Computed values

[rev-vdW-DF2] the reaction C2H5* → CH3CH* + H* on Si-terminated tetragonal MoSi2(112) (remark: not checked against measurements): reaction energy for separately adsorbed reactants and products = 0.41 eV